Within PBEsol on rescaled r2SCAN geometries, a free-standing 1.3 nm thick (0001) film of TaN (space group P-6m2) (9 atomic layers, both faces Ta-terminated, with 6.7 N atoms/nm² adsorbed in an ordered layer on the top face, 300 K, current along [11-20]) (remark: not checked against measurements; a slightly lower magnetic state may exist) is found to have a conductance per unit width in the ballistic limit of 7.93 G₀/nm, a G_ballistic/A of 0.475 ×10¹⁵ S/m², a ratio of ballistic conductance per cross-sectional area to that of the bulk of 10.2 and a relative conductivity σ/σ_bulk (constant-τ approximation, same τ for both) of 9.39.
Within DFT-PBEsol, H diffusion along the coincidence interface of Mo(110) with Si-terminated 3C-SiC(111) (matched at 6:5 surface cells, rotated by 19.5°, SiC strained by 2.3% and 0.2%) (remark: the same calculation in r2SCAN missed its lab check; an idealized interface) is found to have an E_m of interstitial H along [-111] of 0.51 eV and an E_m of interstitial H along [1-12] of 0.51 eV.
Within transition-state theory on RPBE with r2SCAN+rVV10's prefactor, a single N adatom on Mo(211) (remark: the same calculation in r2SCAN+rVV10 missed its lab check on barriers) is found to have a jump rate per path along the easiest diffusion direction at 25 °C of 43 s⁻¹, a jump rate per path along the easiest diffusion direction at 100 °C of 8200 s⁻¹, a jump rate per path along the easiest diffusion direction at 250 °C of 3.3e+06 s⁻¹ and a jump rate per path along the easiest diffusion direction at 400 °C of 9.2e+07 s⁻¹.
zinc blende GaN with Mg on 12.5% of the cation sites and Sn on 12.5% of the cation sites (stress-free, one quasi-random Ga36Mg6Sn6N48 cell) was studied in DFT (LDA) (remark: not checked against measurements), where its energy difference from the wurtzite phase, E − E_wurtzite equals -4.6 meV per formula unit.